Compound	Theory	Calculated Eg (direct) [eV]
tetrafluoromethane phase II	HSE06+D3	11.85